Within RPBE, nickel atom replacing iridium at the Σ3 [1-10](112) symmetric tilt grain boundary in IrAl of CsCl type (0.88 nm² per solute atom) (remark: not checked against measurements) is found to have a segregation energy from a substitutional site in bulk IrAl (negative if bound) (most stable site) of -0.29 eV.